DFT results

Sc4N2S3 (space group C2/m) / r2SCAN / optical permittivity ε_opt: 6.93 / lowest optical phonon frequency ω_opt(Γ): 134 1/cm / highest phonon frequency at Γ with the non-analytical term correction: 794 1/cm